DFT results

At the ωB97X-D3(BJ) level, gaseous Ti(tBu)(OMe)3 (name: (tert-butyl)trimethoxotitanium) shows a distance from central Ti to ligand C of 2.075 Å, a distance from central Ti to ligand O of 1.792 Å, a C–Ti–O angle of 104 deg and an O–Ti–O angle of 114 deg.